Within PBEsol+DMFT at 600 K, SrCoF4 (C2/c) (double counting: following, kelvin: 600) is found to have a mean lasting moment of the Co atoms by DMFT of 2.9 μB.